mBEEF gives the (100) face of Al<sub>2</sub>BP<sub>2</sub>As (I-4m2, No. 119) (slab thickness = 5.5 Å) (remark: doubtful: it includes the strain energy of another functional's geometry) a surface energy σ of 0.94 J/m2.
DFT-r2SCAN gives a Ti atom occupying a vanadium lattice site (site 1 of 2) in HfV<sub>2</sub>MoO<sub>6</sub> (R3, No. 146) (substituted fraction x = 1/8) (remark: doubtful) a substitution energy of -6.39 eV.
DFT-PBEsol predicts that a N atom occupying a S lattice site in CrSnS<sub>2</sub> (P-1, No. 2) (substituted fraction x = 1/16) has a substitution energy of 0.73 eV.
optB88-vdW gives a neutral Zn-on-Te antisite (site 3 of 3) in Cd3Zn2Te5 (I-4m2) (30-atom cell, from the pure elements) (remark: doubtful: it includes the strain energy of another functional's geometry) a formation enthalpy of 2.55 eV.